Formula & Case & Theory & Remark & Quadrupole coupling C_Q of ¹⁷O [MHz] & Field-gradient asymmetry η \\
\hline
amorphous In-Ga oxide (In:Ga = 1:1) & O atom (bonded to 1 In and 2 Ga; 3.04 Å from the defect) at an O vacancy (charge 0; the missing O was bonded to 3 Ga; nearest metals Ga at 1.4 Å, Ga at 1.9 Å, Ga at 2.3 Å, In at 3.4 Å and Ga at 3.7 Å) & r²SCAN & such values missed their lab check; a learned potential made the glass & 5.01 & 0.64 \\